Computed values

RPBE run on Co-doped Ru(0001) with 0.25 ML Co substituted in the surface layer (remark: the added element's arrangement is assumed) finished: WF = 4.72 eV